Simulation summary

| Formula | Space group | Method | Remark | Hole mass (harmonic mean over directions) [m_e] |
|---|---|---|---|---|
| Rb2Pd3Se4 | Fmmm, No. 69 | DFT-PBEsol | doubtful | 0.948 |